Computed values

At the rMS-RPBEl level, a CaPtGa₂(010) slab (Cmcm) (15.1-Å-thick slab) shows a workfunction of 2.6 eV.

According to r2SCAN+rVV10, a neutral Se-on-Pt antisite defect (SePt) (site 2 of 3) in Pt₅Se₈Te₂ (P-3m1) (45-atom host supercell, chemical potentials taken from the elemental phases) (remark: doubtful: it includes the strain energy of another functional's geometry) has an E_f of 1.9 eV.

At the r2SCAN+rVV10 level, Rb₂RhCo₂S₄ (Fmmm) shows a max. atomic spin moment m_s of 1.188 μB.

At the DFT-LDA level, a neutral interstitial N atom (Nᵢ) in CaNi₃Si₂ (P6/mmm) (36-atom host supercell, chemical potentials taken from the elemental phases) (remark: doubtful: it includes the strain energy of another functional's geometry) shows an E_f of -0.9 eV.